Simulation summary

When the reaction [C6H4N3]* + Ru(EtCp)2 → EtCp* + [C6H4N3]Ru(EtCp) (Ru(EtCp)2 = bis(ethylcyclopentadienyl)ruthenium) at a full inhibitor layer of benzotriazole (bound by benzotriazole + OH* → C6H4N3* + H2O; 2.1 per nm²) on amorphous SiO2 with 4.1 OH per nm² (1.45 nm² cell, gas at 10 Pa) is calculated with transition-state theory on HSE06-D3(BJ)//r2SCAN+rVV10 (remark: not checked against measurements; a higher saddle may lie on the way; from a constrained structure, not a true saddle; one patch of a glass that a learned potential made; the slab has a lower form; with estimated vibrations), the log10 of the rate constant of the reaction from the adsorbed state in s⁻¹ (250 °C) is -35.0.